Computed values

PBEsol on HSE06 geometries gives B on Al's site next to interstitial N in wurtzite AlN (P63mc) (charge +1, spin 1, about Cs symmetry, nucleus: N with 1 B at 1.61 Å and 3 Al at 1.90 to 1.96 Å, 2.45 Å from the atom with the most spin, mean of 2 alike) (remark: the ground state is unsure) an isotropic part of the nitrogen-14 hyperfine tensor of 4.74 MHz, a ¹⁴N dipolar HFCC A$_{dip}$ (A∥ = A$_{iso}$ + 2A_dip) of 1.39 MHz, an e²Qq/h (¹⁴N) of 1.29 MHz and a spin-up minus spin-down electron count in the atom's Voronoi cell of 0.050 electrons.
DFT-HSE06 gives a platinum-on-gallium substitution (PtGa) in wurtzite GaN (charge +1, spin 1, about Cs symmetry, nucleus: N with 3 Ga at 1.94 to 1.99 Å and 1 Pt at 2.03 Å, 2.03 Å from the atom with the most spin, mean of 2 alike) (remark: the ground state is unsure) an isotropic part of the nitrogen-14 hyperfine tensor of 10.5 MHz, a ¹⁴N dipolar HFCC A$_{dip}$ (A∥ = A$_{iso}$ + 2A_dip) of 4.61 MHz, an e²Qq/h (¹⁴N) of 2.13 MHz, a η$_{Q}$ of 0.23, a spin-up minus spin-down electron count in the atom's Voronoi cell of 0.248 electrons and a s-projected spin magnetization within the atom's PAW sphere of 0.010 electrons.